DFT results

Task: estimate the PBEsol ΔSCF on r2SCAN+rVV10 geometries result for a C atom (bonded to H, 2 C and Zr; one of 5 alike) of intact adsorbed ZrCp(NMe2)3 on amorphous Si3N4 surface with 4.3 NH2 and 4.3 NH groups per nm² (at a coverage of 0.86/nm²) (remark: not checked against measurements; one small patch, and a learned potential made the glass; the surface is metastable, as it has a lower form; partly dissociated, with a bond stretched by over 18%; a bond of the surface opens).
Answer: core-level C 1s binding-energy shift (relative to C bonded to H, 2 C and Zr in gaseous ZrCp(NMe2)3) -0.36 eV

Task: estimate the HSE06 ΔSCF on r2SCAN+rVV10 geometries result for a C atom (in C6H16HfN2; bonded to 3 H and N; C-N 1.44 Å) of reacted Hf(NEtMe)4 (split into C6H16HfN2 (on O and Si) and 2 × C3H8N (on Si)) on dried amorphous SiO2, with strained, exposed Si and 1.4 free OH per nm² (coverage 0.69 per nm²) (remark: not checked against measurements; one small patch, and a learned potential made the glass; the surface is metastable, as it has a lower form; other products may be lower).
Answer: binding-energy offset of the C 1s photoemission line from that of C bonded to one N and 3 H in Hf(NMeEt)4 gas 0.56 eV

Q: What does PBEsol ΔSCF on r2SCAN+rVV10 geometries give for a C atom (bonded to H and 2 C; one of 5 alike) of intact adsorbed aniline on clean monoclinic ZrO2(-111) surface (at a coverage of 0.75/nm²) (remark: not checked against measurements)?
A: The core-level C 1s binding-energy shift (relative to C bonded to H and 2 C in gaseous aniline, 1.39 and 1.39 Å from its heavy neighbours) is -0.10 eV.

Task: estimate the PBEsol ΔSCF on r2SCAN+rVV10 geometries result for a C atom (in C8H25HfN4; bonded to 3 H and N; one of 8 alike) of reacted Hf(NMe2)4 (turned into C8H25HfN4 (with H from the slab, on O)) on 4H-SiC(0001) surface functionalized with one OH at each top-layer Si site (at a coverage of 1.02/nm²) (remark: not checked against measurements; an idealized termination; other products may be lower).
Answer: C 1s CLS vs. the C site with one N and 3 H as bonded neighbours in gas-phase TDMAHf -0.50 eV

Task: estimate the r2SCAN ΔSCF on r2SCAN+rVV10 geometries result for a C atom (bonded to H and 2 C, and to 3 Mo of the surface) of intact adsorbed HfCp2Me2 on uncovered (110) face of molybdenum (at a coverage of 0.89/nm²) (remark: not checked against measurements; partly dissociated, with a bond stretched by over 18%; at best metastable, as a reacted form is lower).
Answer: core-level C 1s binding-energy shift (relative to C bonded to H, 2 C and Hf in gaseous HfCp2Me2, after adding the adsorbate-free surface's work function) -0.57 eV, initial-state part of the C 1s shift (relative to C bonded to H, 2 C and Hf in gaseous HfCp2Me2, after adding the adsorbate-free surface's work function) 2.06 eV and final-state (screening) part of the C 1s shift (relative to C bonded to H, 2 C and Hf in gaseous HfCp2Me2, after adding the adsorbate-free surface's work function) -2.63 eV

Task: estimate the PBEsol ΔSCF on r2SCAN+rVV10 geometries result for a C atom (in C12H15HfO; bonded to H, 2 C and Hf; one of 8 alike) of the adsorbed product of the step O-Hf(MeCp)2(OMe)* + H2O → O-Hf(MeCp)2(OH)* + MeOH (earlier: Hf(MeCp)2Me(OMe) binds at O-H and loses Me as CH4) on hydroxyl-covered monoclinic HfO2(-111) with OH densities of 2.3 nm⁻² (terminal) and 2.3 nm⁻² (bridging) (at a coverage of 0.76/nm²) (remark: not checked against measurements; the product may have lower forms).
Answer: core-level C 1s binding-energy shift (relative to C bonded to H, 2 C and Hf in gaseous Hf(MeCp)2Me(OMe), 1.42, 1.42 and 2.50 Å from its heavy neighbours) -0.11 eV

Task: estimate the PBEsol ΔSCF on r2SCAN+rVV10 geometries result for a C atom (in CH3Si; bonded to 3 H and Si) of reacted SiMeCl3 (split into CH3Si (on Al and Ru) and 3 × Cl (on Al and Ru)) on clean (110) surface of RuAl (at a coverage of 1.00/nm²) (remark: not checked against measurements; other products may be lower).
Answer: core-level C 1s binding-energy shift (relative to C bonded to 3 H and Si in gaseous SiMeCl3, after adding the adsorbate-free surface's work function) -1.77 eV

Task: estimate the RPBE ΔSCF on r2SCAN+rVV10 geometries result for a C atom (in C3H9Si; bonded to 3 H and Si, and to Ti of the surface) of reacted SiMe3Cl (split into C3H9Si (on Si and Ti) and Cl (on Ti)) on bare, unpassivated (001) surface of the C54 polymorph of TiSi2 (at a coverage of 0.64/nm²) (remark: not checked against measurements; the thin slab distorts; the surface is metastable, as it has a lower form; other products may be lower).
Answer: C 1s core-electron binding energy shift (ΔCEBE) from C attached to 3 H and one Si in an isolated Si(CH3)3Cl molecule after adding the work function of the surface without adsorbate -1.90 eV

Task: estimate the HSE06 ΔSCF on r2SCAN+rVV10 geometries result for a C atom (bonded to H and 2 C, and to Si of the surface; one of 2 alike) of intact adsorbed thiophene on clean Si(100)-p(2×2) with buckled dimers (at a coverage of 0.85/nm²) (remark: not checked against measurements).
Answer: core-level C 1s binding-energy shift (relative to C bonded to H and 2 C in gaseous thiophene) -1.24 eV

Task: estimate the RPBE ΔSCF on r2SCAN+rVV10 geometries result for a C atom (in C9H9O3Ru; bonded to O and Ru; one of 3 alike) of the adsorbed product of the step Ru(dmbd)(CO)3 → C9H9O3Ru* + H* (Ru(dmbd)(CO)3 dissociates at a C-H bond of one of the diene's methyls; dmbd = 2,3-dimethylbutadiene) on uncovered (0001) face of ruthenium (at a coverage of 0.99/nm²) (remark: not checked against measurements; the product may have lower forms; a charge-transfer final state, so the main line may lie higher).
Answer: C 1s core-level shift (work function of the adsorbate-free surface added) with respect to C bound to O and Ru in gaseous Ru(dmbd)(CO)3 -1.32 eV

Task: estimate the r2SCAN ΔSCF on r2SCAN+rVV10 geometries result for a C atom (in C3H9Si; bonded to 3 H and Si; one of 3 alike) of reacted SiMe3Cl (split into C3H9Si (on Ir) and Cl (on Ir)) on bare Ir(111) (coverage 0.98 per nm²) (remark: not checked against measurements; other products may be lower).
Answer: C 1s core-electron binding energy shift (ΔCEBE) from C attached to 3 H and one Si in an isolated Si(CH3)3Cl molecule after adding the work function of the surface without adsorbate -1.71 eV, initial-state part of the C 1s shift (relative to C bonded to 3 H and Si in gaseous SiMe3Cl, after adding the adsorbate-free surface's work function) 0.42 eV and final-state (screening) part of the C 1s shift (relative to C bonded to 3 H and Si in gaseous SiMe3Cl, after adding the adsorbate-free surface's work function) -2.13 eV

Q: What does HSE06 ΔSCF on r2SCAN+rVV10 geometries give for a C atom (in C9H24HfN3; bonded to 2 H, N and C; one of 3 alike) of the adsorbed product of the step O-H* + Hf(NEtMe)4 → O-Hf(NEtMe)3* + HNEtMe on OH-terminated β-Ga2O3(010) with 5.8 terminal and 5.8 bridging hydroxyls per nm² (at a coverage of 0.73/nm²) (remark: not checked against measurements; the product may have lower forms)?
A: The shift in C 1s core binding energy relative to carbon attached to 2 H, N and another C in Hf(NMeEt)4 gas is -0.97 eV.

Q: What does r2SCAN ΔSCF on r2SCAN+rVV10 geometries give for a C atom (bonded to 3 H and N) of intact adsorbed MeNH2 on uncovered (111) face of rhodium (at a coverage of 1.01/nm²) (remark: not checked against measurements)?
A: The core-level C 1s binding-energy shift (relative to C bonded to 3 H and N in gaseous MeNH2, after adding the adsorbate-free surface's work function) is -0.74 eV, the initial-state part of the C 1s shift (relative to C bonded to 3 H and N in gaseous MeNH2, after adding the adsorbate-free surface's work function) is 1.81 eV and the final-state (screening) part of the C 1s shift (relative to C bonded to 3 H and N in gaseous MeNH2, after adding the adsorbate-free surface's work function) is -2.55 eV.

Task: estimate the RPBE ΔSCF on r2SCAN+rVV10 geometries result for a C atom (bonded to H, O and 2 C) of intact adsorbed iPrOH on uncovered (110) face of tungsten (at a coverage of 0.88/nm²) (remark: not checked against measurements).
Answer: core-level C 1s binding-energy shift (relative to C bonded to H, O and 2 C in gaseous iPrOH, after adding the adsorbate-free surface's work function) -0.70 eV

Task: estimate the RPBE ΔSCF on r2SCAN+rVV10 geometries result for a C atom (bonded to 3 H and C; one of 4 alike) of intact adsorbed SiH3(NiPr2) on clean (100) surface of TiN (at a coverage of 0.86/nm²) (remark: not checked against measurements; the hole is probably overscreened in this small cell; a charge-transfer final state, so the main line may lie higher).
Answer: EB(C 1s) + Φ(adsorbate-free surface) − EB(C 1s, C bonded to 3 H and C in SiH3(NiPr2) gas) -1.56 eV

Q: What does r2SCAN ΔSCF on r2SCAN+rVV10 geometries give for a C atom (in C4CoO4; bonded to O and Co, and to Co of the surface) of reacted Co2(CO)8 (split into 2 × C4CoO4 (on Co and Si)) on (111)-oriented CoSi2 with a bare surface ending in the atomic planes Si, Co, Si (at a coverage of 0.91/nm²) (remark: not checked against measurements; other products may be lower)?
A: The C 1s CLS with the bare substrate's work function added, vs. gaseous Co2(CO)8 (C site bonded to O and Co) is -2.46 eV, the initial-state part of the C 1s shift (relative to C bonded to O and Co in gaseous Co2(CO)8, after adding the adsorbate-free surface's work function) is -0.02 eV and the final-state (screening) part of the C 1s shift (relative to C bonded to O and Co in gaseous Co2(CO)8, after adding the adsorbate-free surface's work function) is -2.44 eV.